Zr$_{12}$PdIn$_3$ (P4/mmm), Ti on the Zr site (TiZr) (site 3 of 5), 8.33% Ti substitution by N12 → density of states within about 0.4 eV of the Fermi energy 1.104 states/eV per atom
Nb$_2$VFe (P4/mmm) by DFT (PBEsol) → density of states within about 0.4 eV of the Fermi energy 0.964 states/eV per atom, alloy formation enthalpy from the P4/mmm parent compounds Nb$_3$Fe and V$_3$Fe 5.291 meV per atom